First-principles data

[HSE06] defect complex of Sn_Ga and F near the interface of amorphous HfO2 on amorphous InGaZnO4, 6.2 Å into the amorphous InGaZnO4 from interface 1 (remark: one site in one model; not checked against measurements): energy released on binding a free F atom, with the Fermi level at the valence-band maximum of amorphous InGaZnO4 = 0.83 eV, E_b(F) at E_F = midgap of a-InGaZnO4 (vs. free F atom, E_b > 0 means bound) = 2.14 eV, binding energy E_b referenced to an isolated F atom, positive for a bound state, for the Fermi level at the conduction band minimum of amorphous InGaZnO4 = 3.45 eV
[r2SCAN] BeTe (space group F-43m), in shear on (111) along [11-2], other stresses relaxed: E_strain at shear strain γ = 1.4% = 0.5 meV/atom, E_strain at shear strain γ = 3.5% = 3.0 meV/atom, E_strain at shear strain γ = 7% = 11.7 meV/atom, E_strain at shear strain γ = 10.5% = 25.3 meV/atom, E_strain at shear strain γ = 14% = 43.3 meV/atom, E_strain at shear strain γ = 17.5% = 65.0 meV/atom
[r2SCAN] P substituting for W at the tetragonal WSi2(110)/Ti-terminated TiN(111) coincidence interface, substituting on the most compressed W site, one solute atom per 0.71 nm², matched at 4:9 surface cells, rotated by 0.2°, TiN strained by 1.2% and 0.4% (remark: not checked against measurements; an idealized interface, with no sites tried inside the TiN): E_seg vs. substitutional solute in bulk WSi2 (E_seg < 0: segregation favored) = -0.45 eV
[r2SCAN molecular dynamics] AlAs (space group F-43m), Al primary knock-on atom (PKA), bonded to 4 As, 144-atom cell at 0 K, kicked about 3° off [-1-1-1], 68° from pointing at a bonded neighbour, on a line that passes 2.1 Å from the As atom 4.2 Å ahead, one trajectory after a recoil of 9.09 eV: PKA kinetic energy at t = 4.11 fs = 8.70 eV, PKA kinetic energy at t = 5.53 fs = 8.46 eV, PKA kinetic energy at t = 8.45 fs = 7.93 eV, PKA kinetic energy at t = 11.46 fs = 7.42 eV, PKA kinetic energy at t = 16.17 fs = 6.74 eV, PKA kinetic energy at t = 24.56 fs = 5.59 eV
[PBEsol] O diffusion along the W Σ13(510)[001] symmetric tilt GB (bcc) (remark: the same calculation in r2SCAN missed its lab check): ΔE_seg (reference: most stable solute site in bulk W, negative = segregation favored) = -3.21 eV
[r2SCAN+rVV10//rev-vdW-DF2] Ni(iPr-amd)2 adsorbed on Al/Ni-terminated NiAl(110) precovered with 2.4 CH3 per nm², 1.64 nm² cell, iPr-amd: N,N'-diisopropylacetamidinate (remark: the same calculation in rev-vdW-DF2 missed its lab check on clean surfaces; it binds differently on the clean surface): weakening of adsorption relative to the clean surface (positive if weaker) = -0.33 eV
[r2SCAN+rVV10] Pb-for-N substitution in a suspended h-BN monolayer (remark: the conduction band edge is a weakly bound state; such values missed their lab check): (2+/+) defect level below the bottom of the conduction band = 6.90 eV, (+/0) defect level below the bottom of the conduction band = 4.15 eV, (0/-) defect level below the bottom of the conduction band = 1.73 eV
[r2SCAN] zinc-blende CdTe (space group F-43m), iodine replacing tellurium, in its lowest form at each charge (remark: not checked against measurements): ΔV_rel (q = +1, E_F = E_V) = 14.3 Å³, relaxation volume in charge state +1 with the Fermi level at the conduction band minimum = 27.1 Å³, ∂E^f/∂ε_biax, (001) plane, tensile ε > 0, q = +1, E_F = VBM = -24 meV/%, strain derivative of the defect formation energy under uniaxial tension along [110], charge state +1, Fermi level at the VBM = -12 meV/%
[r2SCAN on r2SCAN+rVV10 geometries] clean Co(0001), C atom (bonded to 3 H and C; 3.4 Å above the adsorbate-free surface's top heavy atom) of intact adsorbed AlEt3, coverage 1.19 per nm² (remark: partly dissociated, with a bond stretched by over 18%; at best metastable, as a reacted form is lower): Q_Bader of C (ground state) = 0.04 e, Bader charge of C with the core hole (hole charge included) = -1.07 e, number of electrons gained by the adsorbate on core-hole formation from Bader analysis, which overestimates the charge transfer = 0.52
[r2SCAN] amorphous gallium-zinc oxide (2:1 Ga:Zn), O atom (bonded to 2 Ga and 1 Zn; 2.74 Å from the defect) at an O vacancy with one H 3.5 Å away (charge -1; as H on metal; the missing O was bonded to 2 Ga and 1 Zn; the metals nearest to the vacant site are Ga at 1.3 Å, Ga at 1.8 Å, Zn at 2.1 Å, Ga at 3.2 Å and Ga at 3.5 Å) (remark: not checked against measurements; a learned potential made the glass; metals trap two of the electrons; without the cell's charged background, about 0.2 eV higher per unit of positive charge; with the core hole its sign may differ): initial-state ΔBE(O 1s) vs. the O mean in the defect-free film = -0.22 eV, ΔE_B(O 1s, initial state) with respect to the same site in the defect-free cell = -0.18 eV
[B3LYP-D4/C-PCM] intermediate in the aqueous cleavage of the Si-N bond of Si(NH2)2(OH)-N(SiH3)2 (a cluster model of silicon nitride) by OH⁻ with N(CH3)4⁺, 3 further explicit waters, etchant at 1 mol/L, its parts already together, associative path; at this point: adduct: r(Si–N_leaving) = 1.795 Å
[dielectric-dependent r2SCAN hybrid on r2SCAN geometries] AlN (space group P63mc), Ca_Al at a c-type screw threading dislocation, Burgers vector [0001], line along [0001], lowest core structure found, one defect per 10.0 Å of line (remark: the same calculation in r2SCAN missed its lab check in Si): defect–dislocation binding energy for q = -1, positive for attraction = 4.36 eV